Simulation summary

gas-phase reaction SnMe3(tBu) → SnHMe3 + Me2C=CH2 by r2SCAN-D4//PBE0-D3(BJ) (remark: not checked against measurements) -> reaction enthalpy change, ΔH_rxn (298 K) 83.1 kJ mol⁻¹
Ni(CH2CHCH2)2 + BH3 → NiH(CH2CHCH2) + BH2CH2CHCH2 (gas-phase ligand exchange) by PW6B95-D3(BJ)//ωB97X-D3(BJ) (remark: not checked against measurements) -> enthalpy change from reactants to products at 298 K 116.4 kJ mol⁻¹
the gas-phase ligand exchange Rh(CH2CHCH2)(CO)2 + Al(CH3)3 → Rh(CH3)(CO)2 + Al(CH2CHCH2)(CH3)2 by PW6B95-D3(BJ)//ωB97X-D3(BJ) (remark: not checked against measurements) -> enthalpy change from reactants to products at 298 K 149.1 kJ mol⁻¹
gas-phase reaction In(iBu)3 → InH(iBu)2 + Me2C=CH2 by r2SCAN-D4//PBE0-D3(BJ) (remark: not checked against measurements) -> reaction enthalpy change, ΔH_rxn (298 K) 82.9 kJ mol⁻¹
gas-phase reaction Hf(NMe2)4 + HF → HfF(NMe2)3 + HNMe2 by r2SCAN-D4//PBE0-D3(BJ) (remark: not checked against measurements) -> reaction enthalpy change, ΔH_rxn (298 K) -122.2 kJ mol⁻¹
gas-phase reaction Al(CH3CH(CH2)CH3)2(N(CH3)2) → Al(CH3CH(CH2)CH3)(CH3CHCH2)(N(CH3)2) + CH3 by PBE0-D3(BJ) (remark: not checked against measurements) -> molar enthalpy of reaction at 298 K 320.2 kJ mol⁻¹, entropy of reaction at 298 K and 1 bar 174 J/(mol K)
gas-phase reaction Co(CH2CHCH2)(CO)3 → Co(CH2CHCH2)(CO)2 + CO by r2SCAN+rVV10//PBE0-D3(BJ) (remark: the same calculation in ωB97M-V missed its lab check) -> molar enthalpy of reaction at 298 K 134.1 kJ mol⁻¹
gas-phase reaction vtms → Si(CH2)(CH3)(CHCH2) + CH4, vtms: vinyltrimethylsilane, SiC5H12 by CCSD(T)//PBE0-D3(BJ) (remark: not checked against measurements) -> molar enthalpy of reaction at 298 K 201.5 kJ mol⁻¹
gas-phase reaction SiMe3(OMe) → SiHMe3 + HCHO by r2SCAN-D4//PBE0-D3(BJ) (remark: not checked against measurements) -> reaction enthalpy change, ΔH_rxn (298 K) 196.1 kJ mol⁻¹
gas-phase reaction BH2F → BHF + H by RPBE//PBE0-D3(BJ) (remark: not checked against measurements) -> molar enthalpy of reaction at 298 K 407.8 kJ mol⁻¹
gas-phase reaction SeH(nPr) → Se + C3H8 by ωB97M-V//PBE0-D3(BJ) (remark: not checked against measurements) -> reaction enthalpy change, ΔH_rxn (298 K) 147.8 kJ mol⁻¹, ΔG (298 K, 1 bar) 115 kJ mol⁻¹, ΔG (500 K, 1 bar) 93 kJ mol⁻¹, ΔG (700 K, 1 bar) 71 kJ mol⁻¹
the gas-phase reaction SiH3Cl + NH3 → SiH2Cl(NH2) + H2 by ωB97M-V//PBE0-D3(BJ) -> reaction enthalpy change, ΔH_rxn (298 K) -54.9 kJ mol⁻¹, ΔG (298 K, 1 bar) -49 kJ mol⁻¹, ΔG (500 K, 1 bar) -47 kJ mol⁻¹, ΔG (700 K, 1 bar) -45 kJ mol⁻¹
gas-phase reaction PhEt → cyclo[C(CH2)CHCHCHCHCH] + CH3, PhEt: ethylbenzene by rev-vdW-DF2//PBE0-D3(BJ) -> molar enthalpy of reaction at 298 K 313.4 kJ mol⁻¹
gas-phase reaction Ru(hfac)2(CO)2 → Ru(hfac)(CO)2 + hfac, hfac: hexafluoroacetylacetonate by ωB97M(2)//PBE0-D3(BJ) (remark: not checked against measurements) -> molar enthalpy of reaction at 298 K 361.7 kJ mol⁻¹
gas-phase reaction Al(CH3CH(CH2)CH3)2(CH2CHCH2) → Al(CH3CH(CH2)CH3)2 + CH2CHCH2 by r2SCAN+rVV10//PBE0-D3(BJ) (remark: not checked against measurements) -> molar enthalpy of reaction at 298 K 268.7 kJ mol⁻¹
gas-phase reaction Hf(OtBu)4 + H2O → Hf(OH)(OtBu)3 + tBuOH by r2SCAN-D4//PBE0-D3(BJ) (remark: not checked against measurements) -> reaction enthalpy change, ΔH_rxn (298 K) 13.3 kJ mol⁻¹